Simulation summary

BiNbS2 (P-6m2), element: Bi; DFT (r2SCAN); mean Bi 4f7/2 core-level shift due to screening: -0.19 eV